compound; space group; method; formation energy [eV per atom]
ScAlSi2; P-3m1; RPA@r2SCAN; -0.30